Crystal	Symmetry	Case	Theory	Remark	Surface energy [J/m²]
Ca5Mg	P4/mmm	(110) surface, 5.6 Å film	MEAM (force field)	-	0.48
intermetallic PdCu5Zn6	Cmmm	(010)-oriented surface, 17.2-Å-thick slab	hybrid DFT (HSE06)	doubtful: it includes the strain energy of another functional's geometry	1.29
intermetallic Mg4Ag3	I4/mmm	(100)-oriented surface, 8.3-Å-thick slab	DFT (r2SCAN)	-	1.07
Mg2SeTe	P3m1	(11-20) surface, 6.6 Å film	DFT (PBEsol)	-	0.39
intermetallic CoPd3	I4/mmm	(100)-oriented surface, 3.8-Å-thick slab	PBEsol+SOC	-	1.94
Cu2GeSSe2	Imm2	(100)-oriented surface, 11.7-Å-thick slab	mBEEF	doubtful: it includes the strain energy of another functional's geometry	0.27
Gadox (GOS)	-	(10-11)-oriented surface, 11.8-Å-thick slab	DFT (PBEsol)	-	1.65
niobium telluride Nb2Te	C2/m	(110)-oriented surface, 10.2-Å-thick slab	DFT (PBEsol)	-	1.52